HSE06@PBE predicts that Ge$_{3}$Si$_{3}$N$_{8}$ (space group P$\bar{6}$, #174) (at 10 GPa) has a computed E$_{g}$ of 5.00 eV.